DFT results

PET-OMat-S (machine-learned potential) predicts that L12-ordered CoPt3 (+3.6% shear strain between [110] and [001]) has a lowest optical phonon at the zone centre (negative if imaginary) of 99.90 cm⁻¹.